| Crystal | Case | Functional | Q_Bader(Nb), q = -4 [e] | Q_Bader(Nb), q = -5 [e] |
|---|---|---|---|---|
| ferroelectric orthorhombic zirconium(IV) oxide | Nb-for-Zr substitution | r2SCAN | 1.33 | 1.20 |